Computed values

r2SCAN+rVV10 gives the reaction O-H* + SiMe3(NMe2) → O-SiMe3* + HNMe2 (first ligand exchange) on α-quartz SiO2(10-10) with 7.6 vicinal silanols per nm² (surface cell area 1.31 nm²) (remark: not checked against measurements) a precursor-state adsorption energy before reaction (negative = bound) of -1.02 eV and a ΔE_rxn from the separated reactants to the separated products, at the most favourable site found of -0.88 eV.
HSE06-D3(BJ)//r2SCAN+rVV10 predicts that the etch step (*Si)2(*SiF)SiF + HF(g) → (*Si)2SiF2 + *SiHF (HF breaking the Si-Si dimer bond) on Si(100)-(2×1), with one F on each dimer atom (1.18 nm² cell) (remark: not checked against measurements) has an adsorption energy of the unreacted molecule (negative = exothermic) of -0.22 eV and a reaction energy ΔEr from the isolated reactants to the product of -1.41 eV.